Simulation summary

Compound; Symmetry; Functional; Formation energy per atom [eV per atom]
NbSbTi2; P4/mmm, tetragonal; DFT-r2SCAN; -0.40
AlCo3Mn2; P-3m1, trigonal; DFT-r2SCAN; -0.27
tristrontium tungstate; P21/c, monoclinic; DFT-HSE06; -2.78
Ag2Cl6Sn; Pnnm, orthorhombic; DFT-HSE06; -0.85
MgSn; P4/mmm, tetragonal; DFT-r2SCAN; -0.08
cesium tetraperoxotungstate; P21/c, monoclinic; r2SCANh; -1.22
ordered HgSe0.875S0.125; F-43m, cubic; DFT-HSE06; -0.31
ordered Mg0.4Cd0.2Zn0.4S; Imm2, orthorhombic; r2SCAN+rVV10; -1.20
CdGaLa; C2/m, monoclinic; DFT-r2SCAN; -0.58
Cs3ErTe3; C2/m, monoclinic; r2SCAN+rVV10; -1.43
AlCo2; P-3m1, trigonal; DFT-r2SCAN; -0.32
Sc2Au3Ga5; Cmc21; DFT-r2SCAN; -0.56